Simulation summary

## TbInSiO5 (P21/c)
r2SCAN+rVV10 results
volume: 11.9 Å³/atom

## Nb2VO5 (P21/c)
r2SCAN+U results
volume: 11.3 Å³/atom

## Rb3Fe2GaO6 (P21)
r2SCAN results
volume: 16.6 Å³/atom

## Ag2TaSbO6 (C2/c)
SCAN results
volume: 14.2 Å³/atom